{"compound": "Ge2N2O", "space_group": "Cmc21", "system": "(010) surface, 5.8 Å film", "method": "HSE06@PBE", "ionization potential [eV]": 7.3}
{"compound": "PbSiGe2 (11-20) surface", "space_group": "P3m1", "system": "film 4.2 angstroms in thickness", "method": "PBE", "ionization potential [eV]": 4.7}
{"compound": "Ga3Al5Te4Se4", "system": "V_Se⁰ defect (site 2 of 3) in a sheet, supercell of 32 atoms", "method": "PBE", "remark": "doubtful", "ionization potential [eV]": 5.1}
{"compound": "InGaSe2", "space_group": "P-3m1", "system": "sheet, 2 layers", "method": "r2SCAN+D4", "ionization potential [eV]": 5.8}
{"compound": "BiSb3O4Br4", "system": "Sn_Sb defect (site 2 of 2) in a sheet, substituted fraction x = 1/6", "method": "LDA", "remark": "doubtful", "ionization potential [eV]": 6.0}
{"compound": "VS", "space_group": "Pnma", "system": "(100) surface, 5.8 Å film", "method": "PBE", "ionization potential [eV]": 5.0}
{"compound": "yttrium oxytelluride (Y2O2Te)", "space_group": "I4/mmm", "system": "(100) facet, film 7.8 angstroms in thickness", "method": "LDA", "ionization potential [eV]": 3.2}
{"compound": "In2SeS", "space_group": "R3m", "system": "sheet, 1-layer-thick film", "method": "PBE+D3(BJ)", "remark": "doubtful", "ionization potential [eV]": 6.3}
{"compound": "InGa2P3 (indium gallium phosphide)", "space_group": "Cmc21", "system": "(110) facet, film 3.9 angstroms in thickness", "method": "LDA", "ionization potential [eV]": 5.9}
{"compound": "beta-SnF2", "space_group": "P212121", "system": "(001) surface, 12.3 Å film", "method": "HSEsol", "ionization potential [eV]": 6.4}
{"compound": "Ga7AlTe4Se4", "system": "sheet", "method": "PBE", "remark": "doubtful", "ionization potential [eV]": 5.0}
{"compound": "RbO", "space_group": "Immm", "system": "(100) surface, 12.5 Å film", "method": "PBE", "ionization potential [eV]": 1.9}
{"compound": "KLaC2O6", "space_group": "Pmn21", "system": "(100) surface, 10.2 Å film", "method": "PBE+D3(BJ)", "ionization potential [eV]": 5.8}
{"compound": "CuPt-ordered AlGaAs2 (11-20) surface", "system": "film 14.0 angstroms in thickness", "method": "PBE+D3(BJ)", "ionization potential [eV]": 5.1}
{"compound": "GaInNAs", "system": "(11-20) film, around 7 Å in thickness, indices relative to the ordered structure's axes", "method": "r2SCAN", "ionization potential [eV]": 4.8}
{"compound": "Sb4S3Se3", "space_group": "Pm", "system": "sheet, 1-layer-thick film", "method": "PBE+D3(BJ)", "remark": "doubtful", "ionization potential [eV]": 5.4}
{"compound": "Cd2HgS2Se (11-20) surface", "space_group": "P3m1", "system": "film 4.3 angstroms in thickness", "method": "r2SCAN", "ionization potential [eV]": 6.0}
{"compound": "rhombohedral perovskite AlBiO3 (11-20) surface", "system": "film 10.7 angstroms in thickness", "method": "PBE+D4", "ionization potential [eV]": 6.0}
{"compound": "Ca2NH", "space_group": "P-3m1", "system": "(10-10) surface, 12.0 Å film", "method": "PBEsol", "ionization potential [eV]": 2.1}
{"compound": "WSSe", "system": "sheet", "method": "HSE06", "remark": "doubtful", "ionization potential [eV]": 5.5}
{"compound": "AlGa3P2As2 (010) surface", "space_group": "Cm", "system": "film 5.9 angstroms in thickness", "method": "r2SCAN", "ionization potential [eV]": 5.5}
{"compound": "germanium (Ge)", "space_group": "P43212", "system": "(001) facet, slab thickness 7.0 Å, H-passivated", "method": "PBEsol", "ionization potential [eV]": 5.2}
{"compound": "SnPt2S2Se4", "space_group": "C2", "system": "sheet, 2 layers", "method": "r2SCAN", "ionization potential [eV]": 6.0}
{"compound": "GeSiN2O", "space_group": "Cc", "system": "(010) surface, 8.5 Å film", "method": "PBEsol", "ionization potential [eV]": 6.6}
{"compound": "cesium chloride (CsCl)", "system": "(110) film, about 8 Å thick, with silver in place of the outermost cesium", "method": "PBE0@PBE", "ionization potential [eV]": 8.3}
{"compound": "MgZnF4", "space_group": "P-421m", "system": "(100) surface, 7.1 Å film", "method": "PBE", "ionization potential [eV]": 8.9}
{"compound": "Ga3Al2P5", "space_group": "R3m", "system": "(11-20) surface, 7.7 Å film", "method": "PBEsol", "ionization potential [eV]": 5.5}
{"compound": "2H-SiGe (10-10) surface", "system": "slab thickness 10.1 Å, H-passivated", "method": "HSE06@PBE", "ionization potential [eV]": 4.8}
{"compound": "yttrium niobate (YNbO4)", "space_group": "P2/c", "system": "(001) facet, film 5.3 angstroms in thickness", "method": "PBE", "ionization potential [eV]": 7.2}
{"compound": "Cu2InAlO4 (copper indium aluminum oxide)", "space_group": "R-3m", "system": "(11-20) facet, film 6.1 angstroms in thickness", "method": "r2SCAN", "ionization potential [eV]": 4.6}
{"compound": "In5PAs4 (100) surface", "space_group": "I-4m2", "system": "film 4.3 angstroms in thickness", "method": "PBEsol", "ionization potential [eV]": 5.1}
{"compound": "TaNbO5 (tantalum niobium oxide)", "space_group": "Pmn21", "system": "(100) facet, film 9.6 angstroms in thickness", "method": "PBE+rVV10L", "ionization potential [eV]": 6.2}